{"formula": "SrPtIn", "case": "(001) thin film, ca. 14 Å thick, in the ordered crystal's own setting, outermost Pt sites occupied by Au", "xc": "PBEsol", "mean distance to the nearest neighbour [Å]": 2.792, "height between the outermost atoms [Å]": 12.90, "distance from a replaced site to the nearest atom of the rest of the film [Å]": 2.669}
{"formula": "BaAgSi (001) surface", "sg": "P213", "case": "10.2 Å thick", "xc": "r²SCAN", "surface energy [J/m2]": 0.79}
{"formula": "PtCoO2", "sg": "R-3m", "case": "Ag-for-Pt substitution, sublattice concentration 1/7", "xc": "r2SCAN+rVV10", "remark": "doubtful: the average over energy may be far from the value at the Fermi level itself, and can even change the other way", "density of states within about 0.4 eV of the Fermi level [states/eV per atom]": 0.144}
{"formula": "Cd3Zn3S4Se2", "sg": "P-4m2", "xc": "r²SCAN", "calculated widest gap near the Fermi level [eV]": 1.633, "calculated gap between filled and empty levels [eV]": 1.633}
{"formula": "CaY2HfAs4", "sg": "P2/m", "case": "Sc-for-Hf substitution, sublattice concentration 1/4", "xc": "PET-OMat-S (machine-learned potential)", "substitution energy [eV]": -0.32}
{"formula": "Rb2LaBiSe4", "sg": "P2/m", "case": "neutral Bi-on-La antisite, calculated in a cell of 32 atoms", "xc": "MVS", "calculated widest gap near the Fermi level [eV]": 2.337, "calculated gap between filled and empty levels [eV]": 2.337}
{"formula": "BeZn3Te4", "sg": "I-42m", "case": "P substituting for Te, 1 in 16", "xc": "HSE06", "calculated widest gap near the Fermi level [eV]": 2.650, "calculated gap between filled and empty levels [eV]": 0.000}
{"formula": "SmTl3 (111) surface", "sg": "Pm-3m", "case": "8.2 Å thick", "xc": "PBEsol", "density of states within about 0.2 eV of the Fermi level [states/eV per atom]": 3.175, "spin polarisation near the Fermi level [%]": 76.31, "largest spin moment on one atom [μB]": 5.796}
{"formula": "Mg3Cd2Zn3O8", "sg": "Cm", "case": "N-for-O substitution (site 4 of 8), sublattice concentration 1/16", "xc": "PBEsol", "substitution energy [eV]": 5.59}
{"formula": "Na2SrO2", "sg": "P-3m1", "xc": "r²SCAN", "formation energy [eV/atom]": -1.99}
{"formula": "Au5Ag", "case": "(10-10) thin film, ~9 Å thick ({11-20} of the parent hexagonal lattice), outermost Au replaced by Cu", "xc": "rev-vdW-DF2", "work function [eV]": 4.79}
{"formula": "HfRuPdGa (100) surface", "sg": "I-4m2", "case": "8.4 Å thick", "xc": "optB88-vdW", "density of states within about 0.2 eV of the Fermi level [states/eV per atom]": 0.560}
{"formula": "BeAg2I4 (101) surface", "sg": "I-42m", "case": "16.7 Å thick", "xc": "SCAN+rVV10", "remark": "doubtful: it includes the strain energy of another functional's geometry", "surface energy [J/m2]": 0.16}
{"formula": "Sc4SbS3", "sg": "P63/mmc", "case": "As-for-Sb substitution, sublattice concentration 1/6", "xc": "r2SCAN+rVV10", "remark": "doubtful: it includes the strain energy of another functional's geometry", "substitution energy [eV]": -0.91}
{"formula": "Sc4RuCo3", "sg": "P4/mmm", "xc": "r²SCAN", "remark": "doubtful", "density of states within about 0.4 eV of the Fermi level [states/eV per atom]": 0.484}
{"formula": "RhPtGe (110) surface", "sg": "F-43m", "case": "6.1 Å thick", "xc": "HSE06", "remark": "doubtful: it includes the strain energy of another functional's geometry", "surface energy [J/m2]": 1.71}